MoCl5 adsorbed on a full inhibitor layer of trichloro(propyl)silane (bound by Si(nPr)Cl3 + H* → SiC3H7Cl2* + HCl; 2.6 per nm²) on amorphous Si3N4 with surface densities of 4.3 NH2 and 4.3 NH per nm² (1.16 nm² surface unit cell, gas-phase pressure of 10 Pa) was studied in transition-state theory on rev-vdW-DF2//r2SCAN+rVV10 (remark: not checked against measurements; one patch of a glass that a learned potential made; the slab has a lower form; with estimated vibrations), where its log10 of the equilibrium fractional coverage of the molecular (non-dissociated) precursor state at 400 °C, ignoring its reactions equals -8.5.

MoCl5 adsorbed on a full inhibitor layer of (dimethylamino)trimethylsilane (bound by SiMe3(NMe2) + H* → SiC3H9* + C2H7N; 2.8 per nm²), less one molecule per cell, on OH-terminated amorphous SiO2 (4.1 OH nm⁻²) (1.45 nm² surface unit cell, gas-phase pressure of 10 Pa) was studied in transition-state theory on HSE06-D3(BJ)//r2SCAN+rVV10 (remark: not checked against measurements; one patch of a glass that a learned potential made; the slab has a lower form; with estimated vibrations), where its log10 of the equilibrium fractional coverage of the molecular (non-dissociated) precursor state at 400 °C, ignoring its reactions equals -7.5.

Within transition-state theory on r2SCAN+rVV10, bis(ethylcyclopentadienyl)ruthenium adsorbed on a full inhibitor layer of diethyl sulfide (bound by Et2S → C2H5S* + C2H5*; 2.5 per nm²), less one molecule per cell, on clean (0001) facet of Ru (1.57 nm² surface unit cell, gas-phase pressure of 10 Pa) (remark: not checked against measurements; the inhibitors move aside, over an unknown barrier; with estimated vibrations) is found to have a log10 of the equilibrium fractional coverage of the molecular (non-dissociated) precursor state at 250 °C, ignoring its reactions of -2.2.

Within transition-state theory on r2SCAN+rVV10, tetrakis(dimethylamido)hafnium adsorbed on a full inhibitor layer of iodoethane (bound by EtI → C2H4* + I* + ½ H2; 2.7 per nm²), less one molecule per cell, on bare W(110) (1.48 nm² cell, gas at 10 Pa) (remark: not checked against measurements; the reference layer relaxed to a lower form; with estimated vibrations) is found to have a log10 of the equilibrium fractional coverage of the molecular (non-dissociated) precursor state at 250 °C, ignoring its reactions of -5.9.